First-principles data

initially bare (0001) surface of α-Al2O3 after O → 2 Cl exchange at 0.7 O sites per nm², 1.37 nm² surface cell by r2SCAN+rVV10 (remark: from a provisional projection) → ⟨ICOHP⟩ of Cl–Al bonds, added Cl bound to 1 Al -7.69 eV, average Cl–Al ICOBI of added Cl atoms coordinated to 1 Al 0.92